Computed values

Zn4Ag2Au4SrBa (space group C2/m), P = 6 GPa by PET-OMAD-S (machine-learned potential) (remark: without LO-TO splitting) -> top zone-centre optical mode 210 1/cm
PbCoIrMn (space group F-43m), P = 12 GPa by GGA-PBEsol -> mean atomic volume 14.2 A^3/atom
K2PI5 (space group I4mm) by GGA-PBEsol -> E_form -0.92 eV/atom
TaBa2O4 (space group I4/mmm), P = 2 GPa by HSE -> lowest optical-branch frequency at the BZ center (negative for an imaginary mode) 89.17 1/cm
Au2KRbSeS (space group Amm2), under biaxial strain of -1% in the (001) plane by PBEsol+SOC -> theoretical min. direct gap 1.941 eV
HgMgS2 (space group R-3m), under biaxial strain of -0.5% in the (0001) plane by DD-RSH-CAM -> theoretical band gap 2.93 eV
Ru6WNbSi4 (space group I4/mmm), uniaxial strain ∥ [001]: -0.5% by GGA-PBEsol -> lowest optical-branch frequency at the BZ center (negative for an imaginary mode) 68.83 1/cm
RhBi2 (space group C2/m) by r²SCAN+D3(BJ)-ATM -> theoretical band gap 0.00 eV; vs measured: RhBi2 (phase not stated): band gap 0 eV (a metal, no gap)